Calculated properties

Task: estimate the scalar-relativistic PBE0 result for an isolated neutral Ca–Rh atom pair (lowest electronic state found, relative to the separate atoms) (remark: not checked against measurements).
Answer: pair potential V(r) at r = 0.6 Å 903.4 eV, pair potential V(r) at r = 0.7 Å 528.2 eV, pair potential V(r) at r = 0.8 Å 304.3 eV, pair potential V(r) at r = 0.9 Å 179.3 eV, pair potential V(r) at r = 1 Å 108.4 eV and pair potential V(r) at r = 1.1 Å 66.25 eV

Q: What does scalar-relativistic LDA give for an isolated neutral N–P atom pair (lowest electronic state found, relative to the separate atoms) (remark: not checked against measurements)?
A: The pair potential V(r) at r = 0.35 Å is 747.0 eV, the pair potential V(r) at r = 0.4 Å is 527.3 eV, the pair potential V(r) at r = 0.45 Å is 382.4 eV, the pair potential V(r) at r = 0.5 Å is 284.7 eV, the pair potential V(r) at r = 0.6 Å is 169.6 eV and the pair potential V(r) at r = 0.7 Å is 108.0 eV.

Task: estimate the scalar-relativistic LDA result for an isolated neutral Ge–La atom pair (lowest electronic state found, relative to the separate atoms) (remark: not checked against measurements).
Answer: pair potential V(r) at r = 2.2 Å -2.906 eV and pair potential V(r) at r = 2.4 Å -3.581 eV

Task: estimate the scalar-relativistic r2SCAN result for an isolated neutral C–P atom pair (lowest electronic state found, relative to the separate atoms) (remark: not checked against measurements).
Answer: pair potential V(r) at r = 1.3 Å -2.705 eV and pair potential V(r) at r = 1.4 Å -4.622 eV

Q: What does scalar-relativistic Hartree-Fock give for an isolated neutral Rh–Tl atom pair (lowest electronic state found, relative to the separate atoms) (remark: not checked against measurements; lacks spin-orbit coupling, which matters here)?
A: The pair potential V(r) at r = 1.8 Å is 11.54 eV, the pair potential V(r) at r = 2 Å is 4.769 eV, the pair potential V(r) at r = 2.2 Å is 1.941 eV and the pair potential V(r) at r = 2.4 Å is 0.497 eV.

Q: What does scalar-relativistic MP2 give for an isolated neutral Ru–In atom pair (lowest electronic state found, relative to the separate atoms) (remark: not checked against measurements)?
A: The pair potential V(r) at r = 0.9 Å is 363.4 eV, the pair potential V(r) at r = 1 Å is 232.3 eV, the pair potential V(r) at r = 1.1 Å is 151.9 eV, the pair potential V(r) at r = 1.2 Å is 99.56 eV, the pair potential V(r) at r = 1.3 Å is 64.60 eV and the pair potential V(r) at r = 1.8 Å is 4.786 eV.

Q: What does scalar-relativistic ωB97M-V give for an isolated pair of neutral Ti and I atoms (lowest electronic state found, relative to the separate atoms) (remark: not checked against measurements)?
A: The pair potential V(r) at r = 2 Å is 0.549 eV, the pair potential V(r) at r = 2.2 Å is -1.704 eV and the pair potential V(r) at r = 2.4 Å is -2.748 eV.

Q: What does scalar-relativistic MP2 give for an isolated neutral Cr–Br atom pair (lowest electronic state found, relative to the separate atoms) (remark: not checked against measurements)?
A: The pair potential V(r) at r = 0.4 Å is 2722.0 eV, the pair potential V(r) at r = 0.45 Å is 1904.3 eV, the pair potential V(r) at r = 0.5 Å is 1377.5 eV, the pair potential V(r) at r = 0.6 Å is 784.7 eV, the pair potential V(r) at r = 0.7 Å is 475.4 eV and the pair potential V(r) at r = 0.8 Å is 293.4 eV.

Q: What does scalar-relativistic LDA give for an isolated neutral He–Ir atom pair (lowest electronic state found, relative to the separate atoms) (remark: not checked against measurements; lacks spin-orbit coupling, which matters here)?
A: The pair potential V(r) at r = 1.2 Å is 4.080 eV, the pair potential V(r) at r = 1.3 Å is 1.890 eV, the pair potential V(r) at r = 1.4 Å is 0.758 eV, the pair potential V(r) at r = 1.5 Å is 0.246 eV, the pair potential V(r) at r = 1.6 Å is 0.086 eV and the pair potential V(r) at r = 1.8 Å is 0.203 eV.

Q: What does scalar-relativistic LDA give for an isolated neutral Ti–Pt atom pair (lowest electronic state found, relative to the separate atoms) (remark: not checked against measurements; lacks spin-orbit coupling, which matters here)?
A: The pair potential V(r) at r = 1 Å is 137.8 eV, the pair potential V(r) at r = 1.1 Å is 82.07 eV, the pair potential V(r) at r = 1.2 Å is 48.03 eV, the pair potential V(r) at r = 1.3 Å is 26.67 eV, the pair potential V(r) at r = 1.4 Å is 13.20 eV and the pair potential V(r) at r = 1.5 Å is 4.860 eV.

Task: estimate the scalar-relativistic CCSD(T) result for an isolated neutral Ga–Cd atom pair (lowest electronic state found, relative to the separate atoms) (remark: not checked against measurements).
Answer: pair potential V(r) at r = 0.8 Å 428.1 eV, pair potential V(r) at r = 0.9 Å 271.8 eV, pair potential V(r) at r = 1 Å 172.4 eV, pair potential V(r) at r = 1.1 Å 107.7 eV, pair potential V(r) at r = 1.2 Å 68.00 eV and pair potential V(r) at r = 1.3 Å 43.64 eV

Task: estimate the scalar-relativistic PBE0 result for an isolated pair of neutral Cl and Ta atoms (lowest electronic state found, relative to the separate atoms) (remark: not checked against measurements; lacks spin-orbit coupling, which matters here).
Answer: pair potential V(r) at r = 1.6 Å 5.306 eV, pair potential V(r) at r = 1.8 Å -1.208 eV and pair potential V(r) at r = 2 Å -3.699 eV

Q: What does scalar-relativistic CCSD(T) give for an isolated neutral Al–I atom pair (lowest electronic state found, relative to the separate atoms) (remark: not checked against measurements)?
A: The pair potential V(r) at r = 1.3 Å is 39.65 eV, the pair potential V(r) at r = 1.4 Å is 26.95 eV, the pair potential V(r) at r = 1.5 Å is 17.67 eV, the pair potential V(r) at r = 1.6 Å is 10.93 eV, the pair potential V(r) at r = 1.8 Å is 2.662 eV and the pair potential V(r) at r = 2 Å is -1.341 eV.

Task: estimate the scalar-relativistic LDA result for an isolated neutral P–Cr atom pair (lowest electronic state found, relative to the separate atoms) (remark: not checked against measurements).
Answer: pair potential V(r) at r = 0.5 Å 753.9 eV, pair potential V(r) at r = 0.6 Å 443.6 eV, pair potential V(r) at r = 0.7 Å 277.4 eV, pair potential V(r) at r = 0.8 Å 168.5 eV, pair potential V(r) at r = 0.9 Å 100.3 eV and pair potential V(r) at r = 1 Å 60.01 eV

Task: estimate the scalar-relativistic MP2 result for an isolated pair of neutral Ni atoms (lowest electronic state found, relative to the separate atoms) (remark: not checked against measurements).
Answer: pair potential V(r) at r = 0.25 Å 8307.1 eV, pair potential V(r) at r = 0.3 Å 5374.3 eV, pair potential V(r) at r = 0.35 Å 3672.8 eV, pair potential V(r) at r = 0.4 Å 2527.1 eV, pair potential V(r) at r = 0.45 Å 1724.0 eV and pair potential V(r) at r = 0.5 Å 1201.7 eV

Task: estimate the scalar-relativistic LDA result for an isolated neutral He–Ta atom pair (lowest electronic state found, relative to the separate atoms) (remark: not checked against measurements; lacks spin-orbit coupling, which matters here).
Answer: pair potential V(r) at r = 3.25 Å -0.008 eV